Task: estimate the r²SCAN+U result for monoclinic Be₁₅FeO₁₆ (Cm).
Answer: maximum local magnetic moment 3.15 Bohr magnetons, saturation magnetization 0.00 T and E(lowest non-FM order) − E(FM) -3 meV per magnetic atom

Task: estimate the r²SCAN+rVV10 result for cubic Ba₃NTe (Pm3̄m).
Answer: average volume per atom 32 Å³ per atom